Simulation summary

## InBN2 in P-4m2, -0.5% biaxial strain in the (001) plane
B3LYP results
computed VBM–CBM gap: 2.5 eV

## wurtzite zinc sulfide
HSE06@PBE results
computed VBM–CBM gap: 3.5 eV
experiment: band gap 3.91 eV (2H, 2 K, gap at Gamma)